Simulation summary

C7H8Br2Pd (Pnma) | r2SCAN+rVV10 | calculated bandgap energy 2.14 eV
Sr2N2S (C2/c) | r2SCAN | K/G 1.69 | longitudinal acoustic velocity 5.08 km s⁻¹ | shear sound velocity 2.92 km s⁻¹ | average sound velocity 3.25 km s⁻¹ | Debye temperature (ΘD) 353 K | theoretical minimum κL 0.81 W/(m·K)
InGaTeO6 (P-31c) | r2SCAN | enthalpy of formation -1.61 eV/atom
YPSe3S (P-1) | HSE06 | calculated bandgap energy 2.12 eV
CsTmCoS3 (Cmcm) | r2SCAN+rVV10 shifted to the HSE06 gap | refractive index n (λ → ∞) 2.20 | electronic contribution to the dielectric constant 4.86 | refractive index at 589 nm 2.35 | optical birefringence (λ → ∞) 0.234 | Δn(589 nm) 0.364 | photon energy at which the direct absorption coefficient reaches 1 μm⁻¹ 2.54 eV
Pd2AgBi (Fm-3m) | r2SCAN | Pd-4d N(EF) per eV per Pd atom 0.26 | Ag-4d N(EF) per eV per Ag atom 0.051 | Bi-6s N(EF) per eV per Bi atom 0.047 | Bi-6p N(EF) per eV per Bi atom 0.48
SrRh2As2 (P2_1/c) | r2SCAN | Sr-4d N(EF) per eV per Sr atom 0.28 | Rh-4d N(EF) per eV per Rh atom 0.33 | As-4s N(EF) per eV per As atom 0.017 | As-4p N(EF) per eV per As atom 0.24
Ca2YbCu2O4Br2 (I4/mmm) | r2SCAN+U+rVV10 | Cu quadrupolar coupling constant CQ (absolute value) 17.2 MHz | highest Cu NQR frequency 8.61 MHz | main component Vzz of the EFG tensor at O 7.26 ×10²¹ V/m² | quadrupole asymmetry parameter for oxygen 0.17 | O quadrupolar coupling constant CQ (absolute value) 4.49 MHz | highest O NQR frequency 1.34 MHz
InSnBi (R3m) | r2SCAN+rVV10 | calculated electronic band gap Eg with SOC included 0.00 eV
Sr2MgTe3 (Pnma) | r2SCAN+rVV10 | 5s orbital population per Te atom (occupied states) 1.9 | tellurium 5s band centre (filled states only, valence band top at zero) -10.09 eV | 5p orbital population per Te atom (occupied states) 5.4 | tellurium 5p band centre (filled states only, valence band top at zero) -1.62 eV
BaAg4Sn (F-43m) | r2SCAN | R(450 nm) 63 % | R(550 nm) 71 % | R(633 nm) 71 % | R(650 nm) 69 %
Sc2NiPt (Fm-3m) | r2SCAN | enthalpy of formation -0.91 eV/atom
Cs3GeCl7 (P4/mbm) | r2SCAN+rVV10 | effective mass of electrons in the (001) plane 4.8 m0 | me* along c 1.4 m0
Pd2IrSe2 (Ibam) | r2SCAN | interband ε2 at 0.5 eV 31 | interband ε2 at 0.75 eV 35 | interband ε2 at 1 eV 25 | interband ε2 at 1.25 eV 26 | interband ε2 at 1.5 eV 23 | interband ε2 at 2 eV 19
Ni2HfSnO6 (R3) | r2SCAN+U | me* 0.41 m0
MnV3S8 (P6_3mc) | HSE06 | calculated bandgap energy 0.18 eV
Y3CrGa3Ge2 (P-62m) | r2SCAN | 4d orbital population per Y atom (occupied states) 2.1 | EF-referenced center of mass of the occupied Y 4d partial DOS -2.64 eV | 3d orbital population per Cr atom (occupied states) 5.0 | EF-referenced center of mass of the occupied Cr 3d partial DOS -2.10 eV | 4s orbital population per Ga atom (occupied states) 1.1 | EF-referenced center of mass of the occupied Ga 4s partial DOS -6.68 eV
C7H13IO5 (C2) | r2SCAN+rVV10 shifted to the HSE06 gap | refractive index n (λ → ∞) 1.69 | electronic contribution to the dielectric constant 2.87 | refractive index at 589 nm 1.72 | optical birefringence (λ → ∞) 0.140 | Δn(589 nm) 0.162 | reciprocal dispersive power 33
La8SnAs5 (I-4) | r2SCAN+rVV10 | mean Bader atomic volume of lanthanum 24.5 Å3 | mean Bader atomic volume of tin 39.5 Å3 | mean Bader atomic volume of arsenic 32.9 Å3
MgTiCoPt (F-43m) | r2SCAN | D(EF) 0.33 per eV per atom
NaCuUS3 (Cmcm) | r2SCAN | me* 2.70 m0
NaCl-type AmS | r2SCAN | volume 24.2 Å³/atom
AgIn2Ga9 (P4/mmm) | r2SCAN | width of the energy range where the principal components of Re ε differ in sign 0.00 eV | mean imaginary dielectric constant ε₂ due to interband transitions at wavelengths of 800 to 2500 nm 86
FrIn3 (I-4m2) | r2SCAN | volume 36.5 Å³/atom
ZrIrPdCu (Pmmm) | r2SCAN | CIELAB lightness L* 84 | a* -1 | CIELAB b* -1 | C* 1
YSc2Pt (Cmcm) | r2SCAN | D(EF) 1.32 per eV per atom
Fr2MnTe2 (Ibam) | r2SCAN+rVV10 | magnetization M 0.00 μB/atom
NH4AgMoS4 (I-4) | r2SCAN+rVV10 | 4d orbital population per Ag atom (occupied states) 9.7 | silver 4d band centre (filled states only, valence band top at zero) -3.75 eV | 4d orbital population per Mo atom (occupied states) 4.5 | molybdenum 4d band centre (filled states only, valence band top at zero) -3.30 eV | 2p orbital population per N atom (occupied states) 4.2 | nitrogen 2p band centre (filled states only, valence band top at zero) -9.21 eV
ScV2Ru5B2 (Cmmm) | r2SCAN | 3d orbital population per Sc atom (occupied states) 1.8 | EF-referenced center of mass of the occupied Sc 3d partial DOS -2.18 eV | 3d orbital population per V atom (occupied states) 3.7 | EF-referenced center of mass of the occupied V 3d partial DOS -2.21 eV | 4d orbital population per Ru atom (occupied states) 7.3 | EF-referenced center of mass of the occupied Ru 4d partial DOS -2.85 eV
KCuMnS2 (Cmme) | r2SCAN | a-axis electron effective mass 1.1 m0 | electron mass parallel to the b-axis 1.1 m0 | me* along c 2.6 m0
FeNiPt2 (P4/mmm) | r2SCAN+SOC | magnetic anisotropy constant K 5.45 MJ/m³ | magnetocrystalline anisotropy (MCA) 0.92 meV per magnetic atom | magnetocrystalline anisotropy field μ₀H_A 13 T | magnetic hardness parameter 2.51 | BH_max limit 216 kJ/m³ | spin magnetisation 1.04 T
Au4In2SnBi (Fmmm) | r2SCAN | reflectance dip wavelength 660 nm | dip reflectance 77 %